First-principles data

crystal & symmetry & method & result \\
\hline
W$_5$Ti & Cmmm & Meep, on r2SCAN & dense-line contrast of the mask 89.7 %; best focus (BF) difference between two pitches on the photomask 11.3 nm \\
GaZn$_2$AgS$_4$ & Pmn2$_1$ & r2SCAN meta-GGA & density 4.41 g/cm^3; decomposition energy (negative if stable) 8 meV/atom; cohesive energy (E$_{coh}$) 3.36 eV atom⁻¹ \\
NbLiK$_2$Se$_4$ & Fddd & r2SCAN+rVV10 with independent particles and HSE06's gap, at 589 nm & birefringence at 589 nm (if below the direct band gap) 0.156; refractive index n at 589 nm (below the direct band gap) 2.45 \\
LiKS (001) & P4/nmm & r2SCAN meta-GGA & IP 2.81 eV \\